Au₅HgKS₄ [P2/m] by r2SCAN meta-GGA -> density 6.66 g/cc, energy above the convex hull of competing phases 56 meV/atom, cohesive energy of the solid 3.06 eV atom⁻¹
NaCa3Cd4 [P4/mmm] by r2SCAN meta-GGA -> density 4.52 g/cc, energy above the convex hull of competing phases 50 meV/atom, cohesive energy of the solid 1.73 eV atom⁻¹, electronic DOS g(EF) 0.61 per eV per atom
Ag₂MnP₂ [P-3m1] by r2SCAN meta-GGA -> density 6.42 g/cc, energy above the convex hull of competing phases 279 meV/atom, cohesive energy of the solid 3.13 eV atom⁻¹, electronic DOS g(EF) 0.33 per eV per atom
AuZr₂Hf [P4₂/mmc] by r2SCAN meta-GGA -> density 11.22 g/cc, energy above the convex hull of competing phases 17 meV/atom, cohesive energy of the solid 5.64 eV atom⁻¹, electronic DOS g(EF) 0.95 per eV per atom
Mg2Rh [I4/mmm] by r2SCAN+rVV10 -> density 5.03 g/cc, energy above the convex hull of competing phases -29 meV/atom, cohesive energy of the solid 3.55 eV atom⁻¹, electronic DOS g(EF) 0.30 per eV per atom
In₂LiP₂ [R-3m] by r2SCAN meta-GGA -> density 4.31 g/cc, energy above the convex hull of competing phases 24 meV/atom, cohesive energy of the solid 3.09 eV atom⁻¹
BiRb₂SbTe₄ [R-3m] by r2SCAN+rVV10 -> density 5.59 g/cc, energy above the convex hull of competing phases 1 meV/atom, cohesive energy of the solid 2.79 eV atom⁻¹
Mg₃Nd₂O₂Br₈ [P-3m1] by r2SCAN meta-GGA -> density 4.28 g/cc, energy above the convex hull of competing phases 28 meV/atom
CsAsO₂ [C2/m] by r2SCAN+rVV10 -> density 4.04 g/cc, energy above the convex hull of competing phases 53 meV/atom, cohesive energy of the solid 4.00 eV atom⁻¹
SrBeF4 [I41/a] by r2SCAN meta-GGA -> density 3.90 g/cc, cohesive energy of the solid 5.43 eV atom⁻¹
Li2SnGeO4 [Cm] by r2SCAN meta-GGA -> density 4.59 g/cc, cohesive energy of the solid 4.57 eV atom⁻¹
rhombohedral Sb₂Te₃ by vdW-DF3-opt2 -> density 6.39 g/cc, energy above the convex hull of competing phases -29 meV/atom, electronic DOS g(EF) 0.00 per eV per atom; vs experiment: density = 6.4918 g/cm³ (powder, X-ray density, XRD Rietveld refinement)